Simulation summary

Q: What does r²SCAN give for AuBa4 in Pm-3m?
A: The imaginary part of the interband dielectric function at 0.5 eV is 54, the imaginary part of the interband dielectric function at 0.75 eV is 25, the imaginary part of the interband dielectric function at 1 eV is 23, the imaginary part of the interband dielectric function at 1.25 eV is 23, the imaginary part of the interband dielectric function at 1.5 eV is 15 and the imaginary part of the interband dielectric function at 2 eV is 6.9.

Task: estimate the r²SCAN result for InSc4GeC2 in P-6m2.
Answer: imaginary part of the interband dielectric function at 3 eV 8.5 and imaginary part of the interband dielectric function at 5 eV 7.6

Q: What does r²SCAN give for ZnCuF6 in R-3?
A: The imaginary part of the interband dielectric function at 3 eV is 2.8 and the imaginary part of the interband dielectric function at 5 eV is 0.88.

Q: What does r²SCAN give for GaPd2Sr2 in Immm?
A: The imaginary part of the interband dielectric function at 3 eV is 5.9 and the imaginary part of the interband dielectric function at 5 eV is 4.2.

Task: estimate the r2SCAN+rVV10 result for Al2Ba3Sb4 in C2/m.
Answer: imaginary part of the interband dielectric function at 0.5 eV 2.1, imaginary part of the interband dielectric function at 0.75 eV 1.5, imaginary part of the interband dielectric function at 1 eV 1.9, imaginary part of the interband dielectric function at 1.25 eV 4.0, imaginary part of the interband dielectric function at 1.5 eV 5.7 and imaginary part of the interband dielectric function at 2 eV 9.1

Task: estimate the r²SCAN result for In2Pd3Sc in P-3m1.
Answer: imaginary part of the interband dielectric function at 3 eV 11 and imaginary part of the interband dielectric function at 5 eV 8.5

Q: What does r²SCAN give for Y2MgNi in P4/mmm?
A: The imaginary part of the interband dielectric function at 0.5 eV is 60, the imaginary part of the interband dielectric function at 0.75 eV is 45, the imaginary part of the interband dielectric function at 1 eV is 27, the imaginary part of the interband dielectric function at 1.25 eV is 18, the imaginary part of the interband dielectric function at 1.5 eV is 14 and the imaginary part of the interband dielectric function at 2 eV is 15.

Q: What does r²SCAN give for Ag2IrCa3 in Cmmm?
A: The imaginary part of the interband dielectric function at 0.5 eV is 65, the imaginary part of the interband dielectric function at 0.75 eV is 52, the imaginary part of the interband dielectric function at 1 eV is 41, the imaginary part of the interband dielectric function at 1.25 eV is 26, the imaginary part of the interband dielectric function at 1.5 eV is 20 and the imaginary part of the interband dielectric function at 2 eV is 11.

Q: What does r²SCAN give for Y6Mg5In in Cmmm?
A: The imaginary part of the interband dielectric function at 0.5 eV is 24, the imaginary part of the interband dielectric function at 0.75 eV is 21, the imaginary part of the interband dielectric function at 1 eV is 17, the imaginary part of the interband dielectric function at 1.25 eV is 20, the imaginary part of the interband dielectric function at 1.5 eV is 25 and the imaginary part of the interband dielectric function at 2 eV is 18.

Q: What does r²SCAN give for Pd6SrSi6 in Ibam?
A: The imaginary part of the interband dielectric function at 0.5 eV is 34, the imaginary part of the interband dielectric function at 0.75 eV is 35, the imaginary part of the interband dielectric function at 1 eV is 40, the imaginary part of the interband dielectric function at 1.25 eV is 30, the imaginary part of the interband dielectric function at 1.5 eV is 25 and the imaginary part of the interband dielectric function at 2 eV is 19.

Task: estimate the r2SCAN+rVV10 result for La5Sb4S in Immm.
Answer: imaginary part of the interband dielectric function at 0.5 eV 3.2, imaginary part of the interband dielectric function at 0.75 eV 1.2, imaginary part of the interband dielectric function at 1 eV 1.4, imaginary part of the interband dielectric function at 1.25 eV 3.8, imaginary part of the interband dielectric function at 1.5 eV 7.7 and imaginary part of the interband dielectric function at 2 eV 8.3

Task: estimate the r²SCAN result for V2RhIr9 in P4/mmm.
Answer: imaginary part of the interband dielectric function at 0.5 eV 175, imaginary part of the interband dielectric function at 0.75 eV 87, imaginary part of the interband dielectric function at 1 eV 79, imaginary part of the interband dielectric function at 1.25 eV 70, imaginary part of the interband dielectric function at 1.5 eV 53 and imaginary part of the interband dielectric function at 2 eV 43

Task: estimate the r²SCAN result for InMn4Zr5 in P4/mmm.
Answer: imaginary part of the interband dielectric function at 0.5 eV 64, imaginary part of the interband dielectric function at 0.75 eV 61, imaginary part of the interband dielectric function at 1 eV 45, imaginary part of the interband dielectric function at 1.25 eV 30, imaginary part of the interband dielectric function at 1.5 eV 24 and imaginary part of the interband dielectric function at 2 eV 19

Task: estimate the r²SCAN result for AgCuBa2 in Pmc21.
Answer: imaginary part of the interband dielectric function at 3 eV 6.4 and imaginary part of the interband dielectric function at 5 eV 2.4

Q: What does r²SCAN give for ZnNi5 in Cmmm?
A: The imaginary part of the interband dielectric function at 3 eV is 10 and the imaginary part of the interband dielectric function at 5 eV is 7.0.

Task: estimate the r²SCAN result for Ag2CuY in Cmcm.
Answer: imaginary part of the interband dielectric function at 0.5 eV 40, imaginary part of the interband dielectric function at 0.75 eV 32, imaginary part of the interband dielectric function at 1 eV 41, imaginary part of the interband dielectric function at 1.25 eV 29, imaginary part of the interband dielectric function at 1.5 eV 20 and imaginary part of the interband dielectric function at 2 eV 12

Q: What does r2SCAN+U give for Nb3TiBa4O12 in Im-3m?
A: The imaginary part of the interband dielectric function at 0.5 eV is 1.1, the imaginary part of the interband dielectric function at 0.75 eV is 0.92, the imaginary part of the interband dielectric function at 1 eV is 0.62, the imaginary part of the interband dielectric function at 1.25 eV is 0.27, the imaginary part of the interband dielectric function at 1.5 eV is 0.16 and the imaginary part of the interband dielectric function at 2 eV is 0.04.

Q: What does r²SCAN give for Zr3Rh2Si4 in C2/m?
A: The imaginary part of the interband dielectric function at 3 eV is 13 and the imaginary part of the interband dielectric function at 5 eV is 11.

Task: estimate the r²SCAN result for TiZrN2 in P4/mmm.
Answer: imaginary part of the interband dielectric function at 3 eV 2.0 and imaginary part of the interband dielectric function at 5 eV 6.5

Q: What does r²SCAN give for Zr3Ni3Zn in Cmcm?
A: The imaginary part of the interband dielectric function at 0.5 eV is 105, the imaginary part of the interband dielectric function at 0.75 eV is 57, the imaginary part of the interband dielectric function at 1 eV is 42, the imaginary part of the interband dielectric function at 1.25 eV is 34, the imaginary part of the interband dielectric function at 1.5 eV is 27 and the imaginary part of the interband dielectric function at 2 eV is 19.

Task: estimate the r²SCAN result for ZnPt5Ta4 in P4/mmm.
Answer: imaginary part of the interband dielectric function at 3 eV 14 and imaginary part of the interband dielectric function at 5 eV 11

Task: estimate the r²SCAN result for GaIn2Au4Ba2 in I4/mmm.
Answer: imaginary part of the interband dielectric function at 3 eV 9.2 and imaginary part of the interband dielectric function at 5 eV 4.9

Task: estimate the r²SCAN result for Ga12Hf in Im-3.
Answer: imaginary part of the interband dielectric function at 0.5 eV 148, imaginary part of the interband dielectric function at 0.75 eV 115, imaginary part of the interband dielectric function at 1 eV 117, imaginary part of the interband dielectric function at 1.25 eV 98, imaginary part of the interband dielectric function at 1.5 eV 72 and imaginary part of the interband dielectric function at 2 eV 36

Task: estimate the r2SCAN+rVV10 result for Y4Sb2TeSe in P2/m.
Answer: imaginary part of the interband dielectric function at 0.5 eV 6.5, imaginary part of the interband dielectric function at 0.75 eV 2.3, imaginary part of the interband dielectric function at 1 eV 1.2, imaginary part of the interband dielectric function at 1.25 eV 0.95, imaginary part of the interband dielectric function at 1.5 eV 2.3 and imaginary part of the interband dielectric function at 2 eV 4.3

Task: estimate the r²SCAN result for Ba2InSn6 in P-3m1.
Answer: imaginary part of the interband dielectric function at 0.5 eV 92, imaginary part of the interband dielectric function at 0.75 eV 50, imaginary part of the interband dielectric function at 1 eV 30, imaginary part of the interband dielectric function at 1.25 eV 26, imaginary part of the interband dielectric function at 1.5 eV 25 and imaginary part of the interband dielectric function at 2 eV 20

Q: What does r²SCAN give for YCe3N4 in Cmmm?
A: The imaginary part of the interband dielectric function at 3 eV is 4.9 and the imaginary part of the interband dielectric function at 5 eV is 4.5.

Task: estimate the r²SCAN result for Pd3NiAs2 in Ibam.
Answer: imaginary part of the interband dielectric function at 3 eV 13 and imaginary part of the interband dielectric function at 5 eV 6.1

Q: What does r²SCAN give for In6La5Sr in Immm?
A: The imaginary part of the interband dielectric function at 3 eV is 8.6 and the imaginary part of the interband dielectric function at 5 eV is 4.7.

Task: estimate the r2SCAN+rVV10 result for ScYSbSe in R3m.
Answer: imaginary part of the interband dielectric function at 3 eV 8.6 and imaginary part of the interband dielectric function at 5 eV 8.5

Task: estimate the r²SCAN result for Cu3PdTi8 in P4/mmm.
Answer: imaginary part of the interband dielectric function at 3 eV 11 and imaginary part of the interband dielectric function at 5 eV 7.4

Q: What does r²SCAN give for MgAu3In in Cm?
A: The imaginary part of the interband dielectric function at 0.5 eV is 41, the imaginary part of the interband dielectric function at 0.75 eV is 58, the imaginary part of the interband dielectric function at 1 eV is 54, the imaginary part of the interband dielectric function at 1.25 eV is 49, the imaginary part of the interband dielectric function at 1.5 eV is 40 and the imaginary part of the interband dielectric function at 2 eV is 22.

Task: estimate the r²SCAN result for AlRuCoV in F-43m.
Answer: imaginary part of the interband dielectric function at 3 eV 27 and imaginary part of the interband dielectric function at 5 eV 8.4